1. adsorbate-free (111) surface of CoSi2 with Si/Co/Si as its top three atomic layers, surface Co atom (bonded to 7 Si, and to O of the adsorbate; 0.5 Å below the adsorbate-free surface's top heavy atom) beside reacted CF3COOH (split into OH (on Co and Si) and C2F3O (on Co and Si)), coverage 0.91 per nm²: r2SCAN+rVV10 (remark: other products may be lower) minimum Co–Si bond length 2.30 Å, largest bond length d(Co–Si) 2.37 Å, Co–O(ads) bond length 2.14 Å